Q: What does TASK on r2SCAN geometries give for the F-43m BP host with tellurium incorporated at 1.56% of the phosphorus lattice positions (6.7×10²⁰ cm⁻³) (periodic dopants in charge state q = 0, undoped lattice parameters from r2SCAN, w/o SOC) (remark: the same calculation in HSE06 missed its lab check)?
A: The optical effective mass (undoped host with as many electrons in rigid bands) is 0.352 m_e and the unscreened plasma energy (undoped host with as many electrons in rigid bands) is 1.62 eV.

Task: estimate the LAK on r2SCAN geometries result for 3C-SiC (F-43m) with B on 1.56% of the Si sites (7.6×10²⁰ cm⁻³) (periodic array of neutral dopants, at the undoped r2SCAN lattice, no spin-orbit coupling) (remark: the same calculation in HSE06 missed its lab check).
Answer: optical effective mass (undoped host with as many holes in rigid bands) 0.692 m_e and unscreened plasma energy (undoped host with as many holes in rigid bands) 1.23 eV